Calculated properties

Ti2V4Pd3 in Fmm2 ([010]–[001] shear strain: +4.5%) was studied in r²SCAN+SOC, where its density of states within about 0.2 eV of the Fermi level equals 1.262 states/eV per atom.

Within WC, LaZnIn in P63mc is found to have a density of states within about 0.2 eV of the Fermi level of 0.177 states/eV per atom.